Simulation summary

Task: estimate the DD-PBE0 result for interstitial H in amorphous Sn-Zn-O with an Sn/Zn atomic ratio of 1/2 (remark: a learned potential made the glass; not checked against measurements).
Answer: SD over samples of ε(+1/-1) (most stable site for each charge, hydride only at q = -1) 0.09 eV